Calculated properties

CrTlCs2Cl6 in Fm-3m / r2SCAN+U+rVV10 / average Bader volume of Cs: 39.4 Å^3 / average Bader volume of Tl: 27.4 Å^3 / average Bader volume of Cr: 9.1 Å^3 / average Bader volume of Cl: 31.2 Å^3
HgSn2Bi2 in I4/mmm / r2SCAN+rVV10 (remark: elastically unstable) / second-order elastic constant C11: 13.2 GPa / second-order elastic constant C12: 29.1 GPa / second-order elastic constant C13: 23.1 GPa / second-order elastic constant C33: 42.9 GPa / second-order elastic constant C44: -2.0 GPa / second-order elastic constant C66: 9.9 GPa
Al3Cr4 in I4/mmm / r2SCAN / electronic density of states at the Fermi level N(EF): 0.28 per eV per atom
Al2PtAcGe in I4mm / r2SCAN / DOS at the Fermi level (SOC included): 0.27 per eV per atom